Q: What does r2SCAN give for NaPbSn in P-6m2?
A: The theoretical E_g is 0.00 eV.

Q: What does rev-vdW-DF2 give for SnICl in P2₁/c?
A: The cell volume per atom is 31.8 Å³ per atom.

Task: estimate the r2SCAN+rVV10 result for PtGeS in P2₁3.
Answer: theoretical direct gap E_g^dir 1.59 eV

Q: What does r2SCAN+rVV10 give for AcBrCl₂ in Cmcm?
A: The mass density is 5.57 g/cm^3, the energy relative to competing phases is 4 meV/atom and the crystal binding energy relative to isolated atoms is 4.75 eV atom⁻¹.

Q: What does r2SCAN give for D024 HfPt₃?
A: The net magnetization is 0.00 Bohr magnetons per atom.

Q: What does r2SCAN give for Tl₂PbMo₂O₈ in R-3m?
A: The net magnetization is 0.00 Bohr magnetons per atom.

Q: What does r2SCAN give for Ti₃O₄ in I4/mmm?
A: The √⟨v_F²⟩ is 6.77 10⁵ m/s.

Q: What does r2SCAN+rVV10 give for MgMnBr₆ in R-3?
A: The cell volume per atom is 25.5 Å³ per atom.

Task: estimate the a calculation of effective masses (r2SCAN on HSE06's structure, without spin-orbit coupling) result for Cd2SnO4 in Pbam.
Answer: effective hole mass m_h* along the direction of smallest mass 1.84 m_0, highest hole effective mass in any crystal direction 36.87 m_0, energy separation between the highest and second-highest valence bands at the VBM k-point 0.02 eV, minimum CB to CB+1 separation ΔE_min around the CBM 2.94 eV, minimum VB1–VB2 splitting over states near the VBM 0.00 eV and larger of mean m_e* and mean m_h* at the r²SCAN level 2.98 m_0

Q: What does HSE06 give for ordered Cd₀.₅Zn₀.₅S in P-4m2?
A: The theoretical direct gap E_g^dir is 2.54 eV.

Q: What does r2SCAN give for Zn₂GaSbO₆ in R3?
A: The formation energy is -1.73 eV atom⁻¹.

Q: What does r2SCAN, against HSE06's band edges give for Sr_La in La₂ZnO₄ in I4/mmm?
A: The donor level below the CBM is 2.12 eV.

Q: What does HSE06 give for Hg₃PCl₃ in P-3m1?
A: The theoretical E_g is 2.60 eV.

Task: estimate the the Bethe-Salpeter equation (on r2SCAN's bands) result for Cs4OCl2 in I4/mmm.
Answer: E_b^BSE (lowest singlet exciton) 0.613 eV and singlet–triplet exchange splitting of the lowest exciton 2.9 meV

Q: What does r2SCAN+rVV10 give for Nb6C7 in P-3m1?
A: The formation energy is -0.45 eV atom⁻¹.

Q: What does r2SCAN+rVV10 give for SrPd₂Ga₃ in P6/mmm?
A: The mass density is 7.67 g/cm^3, the energy relative to competing phases is 58 meV/atom, the crystal binding energy relative to isolated atoms is 3.97 eV atom⁻¹ and the D(E_F) is 0.47 per eV per atom.

Q: What does r2SCAN give for Ca4Rh3H12 in Im-3m?
A: The electrical resistivity of a square nanowire 8 nm wide at 300 K (r2SCAN) is 9.4 μΩ-cm.

Q: What does a constant relaxation time in r2SCAN give for KTaTe₂ in P6₃/mmc (temperature: 300, doping: 19)?
A: The CRTA Seebeck coefficient α at 300 K for 10¹⁹ cm⁻³ electron doping is -458 μV K⁻¹ and the p-type Seebeck coefficient S (10¹⁹ cm⁻³, 300 K, CRTA) is 369 μV K⁻¹.

Task: estimate the r2SCAN result for HfIrSi in Pnma.
Answer: cell volume per atom 15.7 Å³ per atom

Task: estimate the r2SCAN+rVV10 result for CsCdSb in P6₃/mmc.
Answer: mass density 5.12 g/cm^3, energy relative to competing phases 18 meV/atom and crystal binding energy relative to isolated atoms 2.15 eV atom⁻¹

Task: estimate the r2SCAN result for LiRhAl2 in Fm-3m.
Answer: bulk resistivity at room temperature 8.7 μΩ-cm

Task: estimate the r2SCAN result for CaHgO₂ in R-3m.
Answer: mass density 6.55 g/cm^3 and energy relative to competing phases -106 meV/atom

Task: estimate the r2SCAN+rVV10 result for Ca₃N₂H₄ in R-3m.
Answer: electron effective mass 1.04 m_0

Q: What does r2SCAN give for NaMg₄TlGa₂ in I4/mcm?
A: The mass density is 4.32 g/cm^3, the energy relative to competing phases is 109 meV/atom, the crystal binding energy relative to isolated atoms is 2.01 eV atom⁻¹ and the D(E_F) is 0.36 per eV per atom.